r2SCAN meta-GGA run on tetragonal Hf₅Te₄ (I4/m), (310) face, terminated by Te (out of HfTe), with Hf, Te, Hf (out of HfTe) and Hf beneath finished: work function = 3.39 eV
r2SCAN meta-GGA run on cubic MgCu₄In (F4̄3m), (100) face, Mg-terminated, with 2 Cu beneath finished: work function = 3.53 eV
r2SCAN meta-GGA run on rhombohedral Sc₈C₃N (R3̄m), (011̄2) face, Sc₄C₂-terminated, with Sc₄CN beneath finished: work function = 2.99 eV
r2SCAN meta-GGA run on orthorhombic CaV₄O₆ (Cmcm), (001) face, CaO-terminated, with O beneath finished: work function = 1.49 eV